tau-boride V2Co21B6: calculated and measured properties

Lattice constant a
- calculated, GGA-PBE: 10.4 Å
- measured: 10.486 Å (Cr23C6 type (tau))